DFT results

PBE+D3(BJ) predicts that SiO2 (P6222) has a lowest q = 0 optical phonon frequency ν_opt (minus sign if imaginary) of -81.07 cm^-1.

PET-MAD-S 1.6 (machine-learned potential) gives half-Heusler TiPtGe (F-43m, No. 216) (biaxial ε∥ = +1%, (111) plane) a volume of 18 Å^3/atom.

PET-MAD-S 1.6+D3(BJ) (machine-learned potential) predicts that Al3GaB2N6 (P1, No. 1) (remark: without LO-TO splitting) has a highest optical phonon frequency at Γ of 921 cm^-1.

EAM (force field) gives Fe2Co2PdNi3 (Pmm2) (remark: without LO-TO splitting) a highest optical phonon frequency at Γ of 291 cm^-1.